Compound, Symmetry, Theory, Hole effective mass mh* harmonically averaged over directions [m₀]
Mg2LaCdP3, "P6_3/mmc, hexagonal", optB86b-vdW, 0.216